DFT results

Formula; Case; Method; Remark; Bader charge of Mo (ground state) [e]; Bader charge of Mo (with the core hole, counting its charge) [e]
Mo(110), with half a layer of O in threefold hollows (2×1); "surface Mo atom (bonded to 2 O and 10 Mo, and to N of the adsorbate; 1.0 Å below the adsorbate-free surface's top heavy atom; one of 2 alike) beside reacted Zr(NEtMe)4 (split into C9H24N3Zr (on Mo and O) and C3H8N (on Mo)), coverage 0.55 per nm²"; r2SCAN on r2SCAN+rVV10 geometries; other products may be lower; 0.77; 0.31